Calculated properties

formula	theory	remark	log10(k_rev/s⁻¹) at 300 °C, per site at unit coverages
the reaction RhO(MeCp)* → Rh(MeCp)* + O* on Rh(100)	harmonic transition-state theory on optB88-vdW//rev-vdW-DF2	the same calculation in rev-vdW-DF2 missed its lab check on barriers; a ligand is bound by another atom than usual; an adsorbate's ring lies on the surface, and has nearly left its metal	7.9